Simulation summary

Q: What does LAK on r²SCAN geometries give for an O atom (bonded to 1 In, 1 Ga and 1 Zn; 2.75 Å from the defect) at interstitial H (charge -1; as a hydroxyl; nearest metals Zn at 2.4 Å, Zn at 2.5 Å, Ga at 2.5 Å, Zn at 2.8 Å and In at 3.1 Å) in non-crystalline In–Ga–Zn oxide with [In]:[Ga]:[Zn] = 1:3:2 (remark: such values missed their lab check; a learned potential made the glass; metals trap two of the electrons, and in HSE06 such forms are almost never as stable as charge +1; includes a lasting rearrangement of the glass)?
A: The ¹⁷O C_Q is 4.76 MHz.

Task: estimate the r2SCAN result for InGaZnO4 (R3m) containing 1.4×10²¹ cm⁻³ of Al_In defects (11.1% of In sites) (crystal with Ga and Zn in separate layers, periodic array of neutral dopants, at the undoped r2SCAN lattice, no spin-orbit coupling) (remark: not checked against measurements).
Answer: computed EC − EV of the undoped host 1.749 eV and computed doped-supercell band gap (filled to empty bands, sampled k-points) 1.756 eV

Task: estimate the r²SCAN+rVV10 result for Ru_3 adsorbed on a 2D h-BN monolayer (unreacted with the surface) (remark: this method missed its lab check).
Answer: energy of the heaped or upright form less the flat-lying form -0.44 eV

Q: What does HISS give for an O vacancy near the interface of Al2O3 on Si(001) (3.8 Å into the amorphous Al2O3 from interface 2, the lower (001) face of Si against Al2O3, at a site bonded to 3 Al) (remark: one site in one model; includes a wider rearrangement of the stack; not converged with the cell's size; an unsure charge correction; a lower structure may be missing; the same calculation in HSE06 missed its lab check)?
A: The trap energy ET − EV for the +2/0 transition, referenced to the Si valence band is 0.59 eV.

Task: estimate the r²SCAN+rVV10 result for a free-standing (011) film of 5 cation layers cut from polar orthorhombic (Pmn21) HfO2 (indexed on a 3.4 × 5.1 × 3.8 Å cell, 1×2 cell, with 1 × (O²⁻ added on the positive face and O²⁻ taken off on the negative face) per 87 Å² cell) (remark: not checked against measurements; includes the effect of the field from its faces' net charge; it may have no barrier to the lower form; only metastable).
Answer: surface excess energy per unit area relative to the parent crystal, averaged over both sides 1.572 J/m^2, energy with respect to the bulk monoclinic (P21/c) phase 536.2 meV per cation and E − E_min (E_min: lowest energy found for this film) 39 meV per cation

Q: What does PBEsol give for a single Cu adatom on Cu(100) with the in-plane lattice compressed by 1.5% in both directions (remark: not checked against measurements)?
A: The activation energy for adatom hopping along the easiest direction is 0.586 eV and the energy barrier for the exchange mechanism with a surface atom is 1.077 eV.

Task: estimate the transition-state theory on HSE06-D3(BJ)//r²SCAN+rVV10 result for the reaction Ga(CH3)2* + H* → GaCH3* + CH4(g) (elimination from an adsorbed fragment; the group's CH3 leaves with the other site's H) at neighbouring atoms of two dimers in one row (Ge-Ga(CH3)2 and Ge-H) on H-terminated Ge(001)-(2×1) except at the reaction site (2.56 nm² cell) (remark: not checked against measurements).
Answer: log10 of the rate coefficient for crossing the barrier, in s⁻¹, at 300 °C -1.8, log10 of the rate coefficient for crossing the barrier, in s⁻¹, at 400 °C 0.4 and log10 of the rate coefficient for crossing the barrier, in s⁻¹, at 500 °C 2.0

Task: estimate the rev-vdW-DF2//r²SCAN+rVV10 result for the reaction O-H* + MoCp2H2 → O-MoH(C5H5)2* + H2 (MoCp2H2 = bis(cyclopentadienyl)dihydridomolybdenum) on a-TiO2 (4.1 OH/nm²) (1.46 nm² cell) (remark: r2SCAN+rVV10 missed its lab check on barriers; one patch of a glass that a learned potential made).
Answer: activation barrier relative to the adsorbed state 1.36 eV and ETS relative to the separated reactants 0.15 eV